r²SCAN+rVV10//rev-vdW-DF2 predicts that the reaction Co(iPr-amd)2* + H* → Co(iPr-amd)* + HiPr-amd* on Co/Si-terminated CoSi(100) precovered with 10.2 H per nm² (1.56 nm² cell, HiPr-amd: N,N'-diisopropylacetamidine, iPr-amd: N,N'-diisopropylacetamidinate) (remark: the same calculation in rev-vdW-DF2 missed its lab check on clean surfaces' barriers; the barrier may be far too high, as the path may not begin at the reactant's lowest pose; close to its periodic image, so may depend on the cell's size; the clean surface was searched harder than the layer; the slab's lower magnetic state isn't used; the clean surface's cell may differ in width; it binds differently on the clean surface) has a transition-state destabilisation relative to the clean surface, both energies referenced to the gas (positive = less stable) of 2.65 eV. optB88-vdW on rev-vdW-DF2 geometries predicts that an ordered monolayer of the thiol C11H25NS (R-SH → RS* + ½ H2, R = 11-aminoundecyl) on unmodified aluminum (111) (4.84 molecules/nm², 1 per cell) (remark: not checked against measurements; noisy by about 0.05 eV) has a bare-substrate work function of 4.26 eV. rev-vdW-DF2 with HSE06 band edges predicts that Cd-site Bi in hexagonal cadmium selenide (using elemental reference phases for the atomic chemical potentials) (remark: not checked against measurements) has an energy of defect formation with the Fermi level at the gap centre of 0.97 eV and a lowest-formation-energy charge state at midgap of 1 e. r²SCAN with a full core hole predicts that an O atom (neighbours In at 2.10 Å (which has 5 O), In at 2.12 Å (4 O), Zn at 2.18 Å (4 O), In at 2.27 Å (5 O); 2.89 Å from the defect) at an O vacancy (charge 0; the missing O was bonded to 3 In and 1 Zn; nearest metals In at 1.2 Å, In at 2.2 Å, In at 2.4 Å, Zn at 2.6 Å and In at 3.6 Å) in indium zinc oxide (amorphous, 2 In per 1 Zn) (spectral broadening 1 eV, measured ZnO peak used as the energy calibration standard) (remark: not checked against measurements; a learned potential made the glass; it may ionize in a larger cell) has a σ_peak (O K-edge absorption, 1st of 3 peaks) of 1.07 Mb, an O K-edge absorption cross section at the 2nd of 3 peaks of 0.66 Mb and a σ_peak (O K-edge XAS, peak 3 of 3) of 0.35 Mb. ωB97X-D3(BJ) gives the formation of CH3Si(CH3)2SiHCl2 from SiCl(CH3)3 and SiHCl via gas-phase insertion a Hirshfeld charge on the less positive Si at the reaction site in the product of 0.24 e and a Hirshfeld charge on the more positive Si at the reaction site in the product of 0.29 e. binary-encounter-Bethe (BEB) theory on G0W0 levels//ωB97X-D3(BJ) gives gaseous GeMe3(NHtBu) (name: (tert-butylamino)trimethylgermane) (remark: not checked against measurements) an electron-impact ionization rate constant (Maxwellian EEDF, Te = 2 eV) of 6.9e-16 m³/s, an electron-impact ionization rate constant (Maxwellian EEDF, Te = 3 eV) of 5.6e-15 m³/s, an electron-impact ionization rate constant (Maxwellian EEDF, Te = 5 eV) of 3.7e-14 m³/s and an electron-impact ionization rate constant (Maxwellian EEDF, Te = 10 eV) of 2e-13 m³/s. ωB97M-V//ωB97X-D3(BJ) predicts that the gas-phase protolysis TaH3Cp2 + CH3SH → TaH2(CH3S)Cp2 + H2 (remark: this method missed its lab check on activation energies) has an enthalpic barrier at 298 K from infinitely separated reactants along the singlet reaction path of 128.1 kJ mol⁻¹. optB88-vdW//rev-vdW-DF2 gives adsorbed NiCl2 on the Ni-terminated δ-phase Ni2Si(100) slab (lattice parameters b < a < c) with a preadsorbed Si coverage of 13.4 nm⁻² (surface cell area 1.05 nm²) (remark: the same calculation in rev-vdW-DF2 missed its lab check on clean surfaces; the surface itself rearranges; it may split as it lands) an Ead (negative = bound) of -3.50 eV and a ΔE_ads relative to the clean surface (positive = weaker adsorption) of 0.28 eV. DFT-PBEsol predicts that diffusion of F along the Mo(110)–TiN(111) coincidence boundary, TiN being Ti-terminated (14:13 lattice match, 0.8° rotation, strains of 0.2% and -2.7% in TiN) (remark: the same calculation in r2SCAN missed its lab check; an idealized interface) has a ΔE_seg (reference: most stable solute site in bulk Mo, negative = segregation favored) of -2.82 eV. HSE06 ΔSCF on r²SCAN+rVV10 geometries predicts that a surface O atom (bonded to 5 Al; 2.1 Å below the adsorbate-free surface's top heavy atom; one of 3 alike) beside reacted SiMe2Cl2 (split into C2H6ClSi (on O) and Cl (on Al)) on clean α-Al2O3(0001) (adsorbate coverage of 0.73 per nm²) (remark: its lab check passed, but had no case like this; other products may be lower) has an O 1s core ionization energy (relative to the vacuum level of the surface with no adsorbate, calibrated using one experimental peak) of 535.78 eV and an O 1s core-level shift with respect to the substrate line of 0.54 eV. DFT-HSE06 predicts that Mg on Al's site next to a vacancy of N in wurtzite AlN (space group P63mc) (charge +1, spin 1/2, about Cs symmetry, nucleus: Al with 3 N at 1.83 to 1.85 Å, with the most spin, mean of 2 alike) has an aluminum-27 nuclear quadrupole coupling eQV_zz/h of 23.0 MHz, an asymmetry parameter of the electric-field-gradient (EFG) tensor of 0.11, an integrated spin magnetization in the atom's Voronoi volume of 0.219 electrons, a Ns↑ − Ns↓ in the atom's PAW sphere of 0.007 electrons, an integrated p spin density inside the atomic PAW sphere of 0.030 electrons and a d-orbital spin population in the atom's PAW sphere of 0.008 electrons. DFT-r2SCAN gives an O atom (bonded to 1 Ga and 2 Zn; 3.56 Å from the defect) at interstitial H (charge -1; as H on metal; nearest metals Zn at 1.6 Å, Ga at 2.1 Å, Ga at 2.4 Å, Zn at 3.0 Å and Zn at 3.1 Å) in amorphous Ga-Zn oxide (Ga:Zn = 1:1) (remark: not checked against measurements; a learned potential made the glass; usually not the lowest form at this charge; without the cell's charged background, about 0.2 eV higher per unit of positive charge; with the core hole its sign may differ) an O 1s BE shift (initial state only) vs. mean O BE of the defect-free film of -0.53 eV and an O 1s binding energy shift without final-state effects, relative to the same atom in the absence of the defect of -0.19 eV. harmonic transition-state theory on rev-vdW-DF2 gives the reaction cyclo[C(CH2CH3)(SiH3)CHCHCHCH]* → (EtCp)* + SiH3* on Ni/Si-terminated NiSi(010) (axes b < a < c) (remark: this method missed its lab check on barriers; a pose with a barely broken bond is lower) a log10 of the reverse rate constant in s⁻¹ at 300 °C, per site at unit coverages of -0.2. harmonic transition-state theory on RPBE//rev-vdW-DF2 predicts that the reaction HF* + O* → OH* + F* on Ir(100) (remark: no saddle was found on the path) has a log10 of the forward rate coefficient in s⁻¹ per surface site at 200 °C, for unit coverages of the reactants of 12.0, a log10 of the forward rate coefficient in s⁻¹ per surface site at 300 °C, for unit coverages of the reactants of 11.7 and a log10 of the forward rate coefficient in s⁻¹ per surface site at 400 °C, for unit coverages of the reactants of 11.5. r²SCAN+rVV10 predicts that a bilayer of MoSiGeN4 (N-Ge-N-Mo-N-Si-N from the bottom) on MoSiGeN4 (N-Si-N-Mo-N-Ge-N from the bottom) sliding from AbBcBbA BcCaCcB to AbBcBbA CaAbAaC stacking (bottom-up stacking notation, uppercase anions) (remark: not checked against measurements) has a Frenkel-Kontorova shear soliton energy of 1.723 eV/nm, a Frenkel-Kontorova tensile soliton energy of 2.914 eV/nm and a tensile DW width (FK model) of 10.77 nm. RPBE//rev-vdW-DF2 predicts that a SiH4 surface species on the silicon termination of C54-TiSi2(111) with CH3 preadsorbed at an areal density of 10.3 nm⁻² (surface cell area 1.36 nm²) (remark: the same calculation in rev-vdW-DF2 missed its lab check on clean surfaces; the surface itself rearranges; the layer has a lower arrangement that the search missed; may include a further rebuilding of the surface) has an Ead (negative = bound) of 0.10 eV.